Relaxed structures from a DFT study of these cases:
- the Si-Cl pair (Si on Ru's site and Cl off-centre on a vacant Ru site) in Ru (P63/mmc); 96-site supercell
- Si on Ru's site in Ru (P63/mmc); 96-site supercell
- Cl off-centre on a vacant Ru site in Ru (P63/mmc); 96-site supercell

They can include metastable forms, forms that only their symmetry keeps from distorting, and reference structures, such as a clean host or a free molecule. Many lattices were held, and may come from another functional. Learned potentials proposed many of the starting structures, and made any amorphous part.

A supercell with Si in place of Ru and Cl in place of Ru (1 Cl, 94 Ru and 1 Si atoms), relaxed in r2SCAN:
96
Lattice="10.8325 0 0 -5.4162 9.3812 0 0 0 12.8055" pbc="T T T"
Si -0.045 1.589 1.017
Ru 2.706 1.565 1.038
Ru -4.064 8.6 1.038
Ru 5.418 1.563 1.06
Ru 8.104 1.579 1.053
Ru -1.378 3.919 1.053
Ru 1.367 3.902 1.072
Ru 4.065 3.912 1.056
Ru 6.773 3.907 1.066
Ru -2.707 6.253 1.06
Ru 0.003 6.252 1.058
Ru 2.705 6.256 1.063
Ru 5.415 6.25 1.056
Ru -1.366 8.607 1.072
Ru 1.358 8.598 1.058
Ru 4.075 8.591 1.072
Ru 4.131 0.775 3.187
Ru 6.778 0.789 3.202
Ru 9.439 0.788 3.184
Ru 5.413 3.126 3.203
Ru 8.128 3.125 3.203
Ru -0.025 3.158 3.184
Ru 2.749 3.187 3.186
Ru -1.357 5.462 3.202
Ru 1.357 5.473 3.198
Ru 4.069 5.468 3.205
Ru 6.77 5.476 3.203
Ru -2.668 7.761 3.187
Ru 0.002 7.817 3.197
Ru 2.709 7.814 3.198
Ru 5.385 7.752 3.186
Cl 1.357 0.78 3.732
Ru 5.42 1.563 5.346
Ru 8.121 1.565 5.348
Ru -1.357 3.911 5.348
Ru 1.354 3.912 5.322
Ru 4.06 3.909 5.347
Ru 6.772 3.908 5.337
Ru -2.706 6.251 5.346
Ru 0.002 6.255 5.337
Ru 2.709 6.254 5.343
Ru 5.415 6.255 5.347
Ru -1.347 8.595 5.329
Ru 1.354 8.597 5.337
Ru 4.059 8.598 5.322
Ru -0.063 1.6 5.381
Ru 2.77 1.6 5.364
Ru -4.063 8.527 5.364
Ru 1.352 0.783 7.487
Ru 4.068 0.779 7.473
Ru 6.769 0.781 7.475
Ru 9.47 0.773 7.478
Ru 0.003 3.138 7.478
Ru 2.705 3.134 7.483
Ru 5.42 3.128 7.475
Ru 8.124 3.128 7.471
Ru -1.354 5.474 7.475
Ru 1.354 5.471 7.47
Ru 4.061 5.473 7.478
Ru 6.771 5.469 7.475
Ru -2.703 7.814 7.473
Ru -0.003 7.819 7.474
Ru 2.71 7.818 7.47
Ru 5.409 7.817 7.483
Ru -0.003 1.565 9.623
Ru 2.714 1.57 9.603
Ru 5.416 1.563 9.601
Ru 8.119 1.566 9.6
Ru -1.359 3.912 9.6
Ru 1.357 3.913 9.61
Ru 4.061 3.908 9.605
Ru 6.772 3.908 9.607
Ru -2.708 6.254 9.601
Ru 0.001 6.256 9.604
Ru 2.704 6.256 9.6
Ru 5.417 6.256 9.605
Ru -4.065 8.592 9.603
Ru -1.356 8.6 9.625
Ru 1.353 8.598 9.604
Ru 4.06 8.595 9.61
Ru 1.343 0.788 11.729
Ru 4.06 0.785 11.737
Ru 6.767 0.782 11.732
Ru 9.478 0.787 11.726
Ru -0.004 3.125 11.726
Ru 2.711 3.129 11.739
Ru 5.415 3.127 11.737
Ru 8.119 3.13 11.736
Ru -1.356 5.475 11.732
Ru 1.357 5.471 11.739
Ru 4.058 5.475 11.731
Ru 6.77 5.474 11.737
Ru -2.712 7.818 11.737
Ru 0 7.818 11.742
Ru 2.711 7.816 11.739
Ru 5.416 7.815 11.739

A supercell with Si in place of Ru and Cl in place of Ru (1 Cl, 94 Ru and 1 Si atoms), relaxed in r2SCAN:
96
Lattice="10.8325 0 0 -5.4162 9.3812 0 0 0 12.8055" pbc="T T T"
Cl 4.058 8.153 0.758
Ru 2.716 1.578 1.07
Ru 5.419 1.561 1.068
Ru 8.13 1.597 1.073
Si -0.007 1.666 1.078
Ru -1.371 3.92 1.068
Ru 1.374 3.915 1.068
Ru 4.058 3.903 1.069
Ru 6.786 3.898 1.065
Ru 0.007 6.249 1.07
Ru 2.663 6.191 1.077
Ru 5.459 6.201 1.077
Ru -2.709 6.258 1.071
Ru -3.976 8.589 1.077
Ru -1.355 8.584 1.064
Ru 1.277 8.612 1.076
Ru 1.322 0.782 3.179
Ru 4.063 0.781 3.208
Ru 6.784 0.782 3.19
Ru 9.478 0.796 3.237
Ru 0.005 3.128 3.214
Ru 2.714 3.129 3.206
Ru 5.416 3.127 3.207
Ru 8.122 3.133 3.21
Ru -1.356 5.475 3.206
Ru 1.356 5.465 3.213
Ru 4.061 5.482 3.206
Ru 6.773 5.465 3.213
Ru -2.7 7.815 3.217
Ru -0.004 7.819 3.212
Ru 2.694 7.822 3.25
Ru 5.43 7.827 3.25
Ru 0.003 1.569 5.331
Ru 2.708 1.564 5.33
Ru 5.418 1.563 5.335
Ru 8.123 1.569 5.336
Ru -1.357 3.915 5.339
Ru 1.356 3.911 5.344
Ru 4.06 3.911 5.335
Ru 6.772 3.907 5.339
Ru -2.708 6.255 5.34
Ru 0 6.254 5.336
Ru 2.704 6.253 5.347
Ru 5.419 6.257 5.339
Ru -4.059 8.602 5.329
Ru -1.353 8.603 5.341
Ru 1.352 8.601 5.337
Ru 4.064 8.602 5.328
Ru 1.351 0.781 7.461
Ru 4.061 0.785 7.47
Ru 6.77 0.784 7.461
Ru 9.481 0.787 7.468
Ru -0.001 3.131 7.47
Ru 2.707 3.123 7.47
Ru 5.412 3.126 7.469
Ru 8.125 3.131 7.47
Ru -1.356 5.476 7.47
Ru 1.355 5.472 7.472
Ru 4.062 5.474 7.46
Ru 6.77 5.472 7.471
Ru -2.706 7.819 7.472
Ru -0.003 7.82 7.472
Ru 2.706 7.819 7.471
Ru 5.422 7.825 7.471
Ru 0.006 1.566 9.609
Ru 2.704 1.562 9.607
Ru 5.42 1.562 9.602
Ru 8.118 1.566 9.6
Ru -1.358 3.915 9.599
Ru 1.356 3.908 9.595
Ru 4.057 3.909 9.599
Ru 6.771 3.904 9.597
Ru 2.704 6.248 9.593
Ru 5.417 6.249 9.599
Ru -2.708 6.253 9.601
Ru -0.003 6.251 9.604
Ru -4.055 8.606 9.609
Ru -1.355 8.6 9.599
Ru 1.347 8.603 9.602
Ru 4.063 8.604 9.596
Ru 4.062 0.781 11.732
Ru 6.778 0.787 11.748
Ru 9.475 0.828 11.698
Ru 0.001 3.127 11.724
Ru 2.713 3.125 11.736
Ru 5.414 3.124 11.733
Ru 8.12 3.127 11.73
Ru -1.358 5.475 11.735
Ru 1.352 5.46 11.726
Ru 4.059 5.459 11.724
Ru 6.774 5.462 11.722
Ru -2.708 7.815 11.725
Ru 0.001 7.816 11.728
Ru 2.662 7.803 11.704
Ru 5.461 7.806 11.7
Ru 1.326 0.787 11.763

A supercell with Si in place of Ru and Cl in place of Ru (1 Cl, 94 Ru and 1 Si atoms), relaxed in r2SCAN:
96
Lattice="10.8325 0 0 -5.4162 9.3812 0 0 0 12.8055" pbc="T T T"
Ru 8.124 1.517 1.044
Ru -1.314 3.933 1.044
Ru 6.698 3.95 1.018
Si 0.024 1.55 1.067
Ru 2.718 1.576 1.064
Ru 5.413 1.558 1.07
Ru 1.366 3.913 1.059
Ru 4.053 3.907 1.059
Ru -2.705 6.26 1.07
Ru 0 6.255 1.06
Ru 2.705 6.256 1.063
Ru 5.414 6.263 1.059
Ru -4.068 8.584 1.064
Ru -1.359 8.602 1.063
Ru 1.353 8.599 1.06
Ru 4.065 8.587 1.059
Cl 8.052 3.169 2.674
Ru 6.745 0.73 3.221
Ru 9.529 0.72 3.224
Ru 1.347 0.786 3.204
Ru 4.065 0.783 3.204
Ru 0.078 3.114 3.224
Ru 2.709 3.14 3.202
Ru 5.351 3.125 3.22
Ru -1.322 5.52 3.221
Ru 1.351 5.47 3.203
Ru 4.066 5.47 3.205
Ru 6.739 5.53 3.22
Ru -2.708 7.814 3.204
Ru 0.002 7.816 3.2
Ru 2.708 7.821 3.203
Ru 5.406 7.811 3.202
Ru -0.006 1.567 5.32
Ru 2.711 1.562 5.344
Ru 5.427 1.568 5.332
Ru 1.36 3.913 5.343
Ru 4.053 3.907 5.345
Ru -2.707 6.242 5.332
Ru 0.005 6.261 5.344
Ru 2.707 6.255 5.339
Ru 5.413 6.263 5.345
Ru -4.06 8.598 5.344
Ru -1.357 8.601 5.341
Ru 1.35 8.592 5.344
Ru 4.061 8.592 5.343
Ru 8.126 1.565 5.361
Ru -1.355 3.907 5.361
Ru 6.77 3.909 5.373
Ru 1.353 0.782 7.469
Ru 4.066 0.783 7.468
Ru 6.773 0.779 7.471
Ru 9.48 0.78 7.473
Ru 0.003 3.127 7.473
Ru 2.704 3.124 7.474
Ru 5.414 3.128 7.474
Ru 8.13 3.124 7.451
Ru -1.351 5.472 7.471
Ru 1.355 5.473 7.47
Ru 4.063 5.472 7.469
Ru 6.768 5.473 7.474
Ru -2.707 7.814 7.468
Ru -0.002 7.819 7.476
Ru 2.708 7.817 7.47
Ru 5.417 7.823 7.474
Ru 0.001 1.563 9.608
Ru 2.712 1.563 9.603
Ru 5.419 1.561 9.586
Ru 8.121 1.561 9.602
Ru -1.353 3.913 9.602
Ru 1.356 3.912 9.606
Ru 4.057 3.908 9.607
Ru 6.771 3.908 9.599
Ru -2.705 6.253 9.586
Ru 0 6.254 9.609
Ru 2.708 6.254 9.598
Ru 5.414 6.259 9.607
Ru -4.06 8.597 9.603
Ru -1.357 8.601 9.607
Ru 1.354 8.599 9.609
Ru 4.061 8.597 9.606
Ru 1.345 0.787 11.736
Ru 4.065 0.785 11.733
Ru 6.767 0.78 11.737
Ru 9.491 0.785 11.732
Ru 0.004 3.115 11.732
Ru 2.71 3.129 11.729
Ru 5.408 3.124 11.729
Ru 8.121 3.129 11.715
Ru -1.354 5.477 11.737
Ru 1.357 5.475 11.734
Ru 4.058 5.475 11.732
Ru 6.769 5.481 11.729
Ru -2.709 7.814 11.733
Ru -0.002 7.819 11.733
Ru 2.707 7.814 11.734
Ru 5.416 7.815 11.729

A supercell with Si in place of Ru and Cl in place of Ru (1 Cl, 94 Ru and 1 Si atoms), relaxed in r2SCAN:
96
Lattice="10.8325 0 0 -5.4162 9.3812 0 0 0 12.8055" pbc="T T T"
Si 0 1.564 1.069
Ru 2.732 1.582 1.058
Ru 5.416 1.562 1.062
Ru 8.101 1.582 1.058
Ru -1.382 3.92 1.058
Ru 1.382 3.92 1.058
Ru 4.056 3.905 1.061
Ru 6.776 3.905 1.061
Ru -2.707 6.255 1.062
Ru 0 6.256 1.063
Ru 2.707 6.255 1.062
Ru 5.416 6.261 1.061
Ru -4.066 8.57 1.058
Ru -1.353 8.599 1.063
Ru 1.353 8.599 1.063
Ru 4.066 8.57 1.058
Ru 1.401 0.755 3.154
Ru 4.062 0.781 3.195
Ru 6.77 0.781 3.195
Ru 9.432 0.755 3.154
Ru 2.716 3.132 3.208
Ru 5.416 3.128 3.199
Ru 8.116 3.132 3.208
Ru 0 3.181 3.154
Ru -1.353 5.473 3.195
Ru 1.353 5.473 3.195
Ru 4.063 5.472 3.199
Ru 6.769 5.472 3.199
Ru -2.707 7.818 3.195
Ru 0 7.818 3.2
Ru 2.707 7.818 3.195
Ru 5.416 7.809 3.208
Cl 0 1.564 4.767
Ru 5.416 1.556 5.335
Ru 4.058 3.906 5.337
Ru 6.774 3.906 5.337
Ru 0 6.249 5.337
Ru -2.701 6.258 5.335
Ru 2.701 6.258 5.335
Ru 5.416 6.259 5.337
Ru -1.358 8.602 5.337
Ru 1.358 8.602 5.337
Ru 2.771 1.568 5.354
Ru 8.062 1.568 5.354
Ru -1.39 3.961 5.354
Ru 1.39 3.961 5.354
Ru -4.035 8.543 5.354
Ru 4.035 8.543 5.354
Ru 1.352 0.783 7.507
Ru 4.069 0.781 7.478
Ru 6.764 0.781 7.478
Ru 9.48 0.783 7.507
Ru 0 3.125 7.507
Ru 2.696 3.12 7.471
Ru 5.416 3.128 7.477
Ru 8.136 3.12 7.471
Ru -1.357 5.478 7.478
Ru 1.357 5.478 7.478
Ru 4.063 5.472 7.477
Ru 6.769 5.472 7.477
Ru -2.704 7.812 7.478
Ru 0 7.818 7.47
Ru 2.704 7.812 7.478
Ru 5.416 7.832 7.471
Ru 0 1.564 9.605
Ru 2.712 1.561 9.606
Ru 5.416 1.564 9.607
Ru 8.12 1.561 9.606
Ru -1.354 3.914 9.606
Ru 1.354 3.914 9.606
Ru 4.06 3.907 9.604
Ru 6.773 3.907 9.604
Ru -2.709 6.254 9.607
Ru 0 6.255 9.604
Ru 2.709 6.254 9.607
Ru 5.416 6.257 9.604
Ru -4.058 8.597 9.606
Ru -1.353 8.599 9.604
Ru 1.353 8.599 9.604
Ru 4.058 8.597 9.606
Ru 1.345 0.787 11.741
Ru 4.064 0.781 11.738
Ru 6.769 0.781 11.738
Ru 9.487 0.787 11.741
Ru 0 3.117 11.741
Ru 2.71 3.128 11.721
Ru 5.416 3.128 11.736
Ru 8.122 3.128 11.721
Ru -1.354 5.474 11.738
Ru 1.354 5.474 11.738
Ru 4.063 5.472 11.736
Ru 6.769 5.472 11.736
Ru -2.707 7.816 11.738
Ru 0 7.818 11.735
Ru 2.707 7.816 11.738
Ru 5.416 7.815 11.721
